Calculated properties

Compound	Symmetry	Case	Method	Remark	Result
Cu5AgSn2Sb2	Pm	-	GGA-PBEsol	-	average volume per atom 17.3 Å³ per atom
Pd₆AuIn₈ (112̄0)	R3̄, #148	t_film = 7.8 Å	HSE	-	calculated electronic band gap 0.00 eV
Ti5Nb	Amm2	(010) surface, 6.5 Å film	r²SCAN	-	mean density of states in a window of roughly ±0.2 eV centred on EF 1.472 states/eV per atom
Fe₂CoNi₃ (101̄0)	P3̄m1, #164	t_film = 6.4 Å	GGA-PBEsol	-	magnetic moment per atom 1.55 Bohr magnetons per atom
orthorhombic SiSe₂	-	point defect Re_Si, 1 of 16 replaced	r²SCAN	-	M_tot per cell 1 μB; max. atomic spin moment ms 0.573 μB
ordered In₀.₂₅Al₀.₇₅P₀.₇₅As₀.₂₅	Cm, #8	point defect v_In⁰, periodic cell with 48 atoms	revTPSS	doubtful: the moment doesn't fit the electron count, so bands are partly filled on this k-mesh	M_tot per cell 2 μB; max. atomic spin moment ms 0.294 μB
La2Zr2O5Te2	I4/mmm	neutral O vacancy (4-fold site), 33-atom cell	DD-RSH-CAM+SOC	-	calculated largest Eg near the Fermi energy 1.759 eV; calculated energy separation between the highest filled and lowest empty states 1.759 eV
Ta₂Te₃	-	point defect S_Te (site 1 of 3) in a sheet, 1 of 18 replaced	r²SCAN	-	mean density of states in a window of roughly ±0.4 eV centred on EF 0.333 states/eV per atom